DFT results

two-atom system of uncharged He and Ga in free space, lowest state found, referenced to the free atoms by scalar-relativistic ωB97M-V (remark: not checked against measurements) → interaction potential at an internuclear distance of 0.3 Å 523.8 eV, interaction potential at an internuclear distance of 0.35 Å 357.3 eV, interaction potential at an internuclear distance of 0.4 Å 254.7 eV, interaction potential at an internuclear distance of 0.45 Å 188.3 eV, interaction potential at an internuclear distance of 0.5 Å 142.9 eV, interaction potential at an internuclear distance of 0.6 Å 85.86 eV
an isolated pair of neutral Ar and Ta atoms, lowest electronic state found, relative to the separate atoms by scalar-relativistic Hartree-Fock (remark: not checked against measurements; lacks spin-orbit coupling, which matters here) → interaction potential at an internuclear distance of 1 Å 148.7 eV, interaction potential at an internuclear distance of 1.1 Å 99.43 eV, interaction potential at an internuclear distance of 1.2 Å 67.49 eV, interaction potential at an internuclear distance of 1.3 Å 46.47 eV, interaction potential at an internuclear distance of 1.4 Å 32.39 eV, interaction potential at an internuclear distance of 1.5 Å 22.72 eV
two-atom system of uncharged Zn and Tl in free space, lowest state found, referenced to the free atoms by scalar-relativistic r²SCAN (remark: not checked against measurements) → interaction potential at an internuclear distance of 0.8 Å 518.0 eV, interaction potential at an internuclear distance of 0.9 Å 321.7 eV, interaction potential at an internuclear distance of 1 Å 204.6 eV
two-atom system of uncharged H and Nb in free space, lowest state found, referenced to the free atoms by scalar-relativistic MP2 (remark: not checked against measurements) → interaction potential at an internuclear distance of 0.05 Å 7832.9 eV, interaction potential at an internuclear distance of 0.07 Å 4904.6 eV, interaction potential at an internuclear distance of 0.1 Å 2874.2 eV, interaction potential at an internuclear distance of 0.125 Å 1996.6 eV, interaction potential at an internuclear distance of 0.15 Å 1449.4 eV, interaction potential at an internuclear distance of 0.2 Å 841.7 eV
two-atom system of uncharged Ga and Sn in free space, lowest state found, referenced to the free atoms by scalar-relativistic CCSD(T) (remark: not checked against measurements) → interaction potential at an internuclear distance of 0.8 Å 452.5 eV, interaction potential at an internuclear distance of 0.9 Å 281.0 eV, interaction potential at an internuclear distance of 1 Å 172.8 eV, interaction potential at an internuclear distance of 1.1 Å 107.2 eV, interaction potential at an internuclear distance of 1.2 Å 67.47 eV, interaction potential at an internuclear distance of 1.3 Å 43.11 eV
two-atom system of uncharged Ne and P in free space, lowest state found, referenced to the free atoms by scalar-relativistic CCSD(T) (remark: not checked against measurements) → interaction potential at an internuclear distance of 0.1 Å 11160.0 eV, interaction potential at an internuclear distance of 0.125 Å 7838.6 eV, interaction potential at an internuclear distance of 0.15 Å 5793.7 eV, interaction potential at an internuclear distance of 0.2 Å 3448.5 eV, interaction potential at an internuclear distance of 0.25 Å 2180.4 eV, interaction potential at an internuclear distance of 0.3 Å 1442.8 eV
an isolated pair of neutral Ca and As atoms, lowest electronic state found, relative to the separate atoms by scalar-relativistic ωB97M-V (remark: not checked against measurements) → interaction potential at an internuclear distance of 1.8 Å 4.317 eV, interaction potential at an internuclear distance of 2 Å 1.374 eV, interaction potential at an internuclear distance of 2.2 Å 0.099 eV, interaction potential at an internuclear distance of 2.4 Å -0.700 eV
two-atom system of uncharged Ni and In in free space, lowest state found, referenced to the free atoms by scalar-relativistic ωB97M-V (remark: not checked against measurements) → interaction potential at an internuclear distance of 0.3 Å 8598.9 eV, interaction potential at an internuclear distance of 0.35 Å 5785.7 eV, interaction potential at an internuclear distance of 0.4 Å 4028.5 eV, interaction potential at an internuclear distance of 0.45 Å 2907.0 eV, interaction potential at an internuclear distance of 0.5 Å 2094.2 eV, interaction potential at an internuclear distance of 0.6 Å 1102.5 eV
two-atom system of uncharged O and Sb in free space, lowest state found, referenced to the free atoms by scalar-relativistic PBE0 (remark: not checked against measurements) → interaction potential at an internuclear distance of 1.1 Å 39.54 eV, interaction potential at an internuclear distance of 1.2 Å 21.39 eV, interaction potential at an internuclear distance of 1.3 Å 10.09 eV, interaction potential at an internuclear distance of 1.4 Å 3.288 eV, interaction potential at an internuclear distance of 1.5 Å -0.634 eV, interaction potential at an internuclear distance of 1.6 Å -2.735 eV
two-atom system of uncharged Fe and As in free space, lowest state found, referenced to the free atoms by scalar-relativistic ωB97M-V (remark: not checked against measurements) → interaction potential at an internuclear distance of 2 Å -0.966 eV
two-atom system of uncharged P and Ca in free space, lowest state found, referenced to the free atoms by scalar-relativistic MP2 (remark: not checked against measurements) → interaction potential at an internuclear distance of 1.6 Å 7.493 eV, interaction potential at an internuclear distance of 1.8 Å 3.088 eV, interaction potential at an internuclear distance of 2 Å 0.964 eV, interaction potential at an internuclear distance of 2.2 Å -0.128 eV
two-atom system of uncharged Ti and Ta in free space, lowest state found, referenced to the free atoms by scalar-relativistic ωB97M-V (remark: not checked against measurements; lacks spin-orbit coupling, which matters here) → interaction potential at an internuclear distance of 1.6 Å 3.648 eV, interaction potential at an internuclear distance of 1.8 Å -0.108 eV, interaction potential at an internuclear distance of 2 Å -0.823 eV
two-atom system of uncharged Ge and Mo in free space, lowest state found, referenced to the free atoms by scalar-relativistic LDA (remark: not checked against measurements) → interaction potential at an internuclear distance of 1.3 Å 38.20 eV, interaction potential at an internuclear distance of 1.4 Å 23.39 eV, interaction potential at an internuclear distance of 1.5 Å 13.56 eV, interaction potential at an internuclear distance of 1.6 Å 7.143 eV, interaction potential at an internuclear distance of 1.8 Å 0.312 eV, interaction potential at an internuclear distance of 2 Å -2.275 eV
two-atom system of uncharged H and Ne in free space, lowest state found, referenced to the free atoms by scalar-relativistic r²SCAN (remark: not checked against measurements) → interaction potential at an internuclear distance of 2 Å 0.118 eV, interaction potential at an internuclear distance of 2.2 Å 0.051 eV, interaction potential at an internuclear distance of 2.4 Å 0.018 eV
two-atom system of uncharged Nb and Hg in free space, lowest state found, referenced to the free atoms by scalar-relativistic ωB97M-V (remark: not checked against measurements) → interaction potential at an internuclear distance of 1.4 Å 49.94 eV, interaction potential at an internuclear distance of 1.5 Å 33.80 eV, interaction potential at an internuclear distance of 1.6 Å 22.98 eV, interaction potential at an internuclear distance of 1.8 Å 10.54 eV, interaction potential at an internuclear distance of 2 Å 4.588 eV, interaction potential at an internuclear distance of 2.2 Å 1.755 eV
two-atom system of uncharged Si and Co in free space, lowest state found, referenced to the free atoms by scalar-relativistic r²SCAN (remark: not checked against measurements; r2SCAN's free Co atom has a configuration that isn't the lowest in CCSD(T)) → interaction potential at an internuclear distance of 1.4 Å 5.882 eV, interaction potential at an internuclear distance of 1.5 Å 2.504 eV, interaction potential at an internuclear distance of 1.6 Å 0.142 eV, interaction potential at an internuclear distance of 1.8 Å -2.241 eV, interaction potential at an internuclear distance of 2 Å -2.981 eV
two-atom system of uncharged Co and Os in free space, lowest state found, referenced to the free atoms by scalar-relativistic LDA (remark: not checked against measurements; lacks spin-orbit coupling, which matters here) → interaction potential at an internuclear distance of 1 Å 131.5 eV, interaction potential at an internuclear distance of 1.1 Å 75.48 eV, interaction potential at an internuclear distance of 1.2 Å 42.07 eV, interaction potential at an internuclear distance of 1.3 Å 22.30 eV, interaction potential at an internuclear distance of 1.4 Å 10.74 eV, interaction potential at an internuclear distance of 1.5 Å 4.046 eV
two-atom system of uncharged H and Kr in free space, lowest state found, referenced to the free atoms by scalar-relativistic Hartree-Fock (remark: not checked against measurements) → interaction potential at an internuclear distance of 2 Å 0.775 eV, interaction potential at an internuclear distance of 2.2 Å 0.462 eV, interaction potential at an internuclear distance of 2.4 Å 0.271 eV, interaction potential at an internuclear distance of 2.6 Å 0.156 eV
two-atom system of uncharged Cu and Y in free space, lowest state found, referenced to the free atoms by scalar-relativistic MP2 (remark: not checked against measurements; less sure, as one determinant describes the pair poorly) → interaction potential at an internuclear distance of 0.9 Å 185.3 eV, interaction potential at an internuclear distance of 1 Å 114.0 eV, interaction potential at an internuclear distance of 1.1 Å 71.29 eV, interaction potential at an internuclear distance of 1.2 Å 44.65 eV, interaction potential at an internuclear distance of 1.3 Å 27.81 eV, interaction potential at an internuclear distance of 1.4 Å 17.23 eV
two-atom system of uncharged O and Ba in free space, lowest state found, referenced to the free atoms by scalar-relativistic MP2 (remark: not checked against measurements) → interaction potential at an internuclear distance of 1.1 Å 37.25 eV, interaction potential at an internuclear distance of 1.2 Å 19.57 eV, interaction potential at an internuclear distance of 1.3 Å 9.013 eV, interaction potential at an internuclear distance of 1.4 Å 2.685 eV, interaction potential at an internuclear distance of 1.5 Å -1.139 eV, interaction potential at an internuclear distance of 1.6 Å -3.463 eV
two-atom system of uncharged As and Kr in free space, lowest state found, referenced to the free atoms by scalar-relativistic MP2 (remark: not checked against measurements) → interaction potential at an internuclear distance of 0.6 Å 1080.7 eV, interaction potential at an internuclear distance of 0.7 Å 601.0 eV, interaction potential at an internuclear distance of 0.8 Å 356.8 eV, interaction potential at an internuclear distance of 0.9 Å 225.4 eV, interaction potential at an internuclear distance of 1 Å 148.6 eV, interaction potential at an internuclear distance of 1.1 Å 100.2 eV
two-atom system of uncharged Zr and Mo in free space, lowest state found, referenced to the free atoms by scalar-relativistic Hartree-Fock (remark: not checked against measurements) → interaction potential at an internuclear distance of 0.7 Å 831.4 eV, interaction potential at an internuclear distance of 0.8 Å 512.6 eV, interaction potential at an internuclear distance of 0.9 Å 313.7 eV, interaction potential at an internuclear distance of 1 Å 191.3 eV, interaction potential at an internuclear distance of 1.1 Å 117.7 eV, interaction potential at an internuclear distance of 1.2 Å 73.09 eV
an isolated pair of neutral Ti and Rb atoms, lowest electronic state found, relative to the separate atoms by scalar-relativistic Hartree-Fock (remark: not checked against measurements) → interaction potential at an internuclear distance of 0.25 Å 8680.8 eV, interaction potential at an internuclear distance of 0.3 Å 5704.0 eV, interaction potential at an internuclear distance of 0.35 Å 3974.0 eV, interaction potential at an internuclear distance of 0.4 Å 2726.5 eV, interaction potential at an internuclear distance of 0.45 Å 1925.2 eV, interaction potential at an internuclear distance of 0.5 Å 1407.0 eV
two-atom system of uncharged Cl and Nb in free space, lowest state found, referenced to the free atoms by scalar-relativistic Hartree-Fock (remark: not checked against measurements) → interaction potential at an internuclear distance of 0.25 Å 7622.6 eV, interaction potential at an internuclear distance of 0.3 Å 5008.1 eV, interaction potential at an internuclear distance of 0.35 Å 3494.0 eV, interaction potential at an internuclear distance of 0.4 Å 2483.6 eV, interaction potential at an internuclear distance of 0.45 Å 1765.5 eV, interaction potential at an internuclear distance of 0.5 Å 1290.1 eV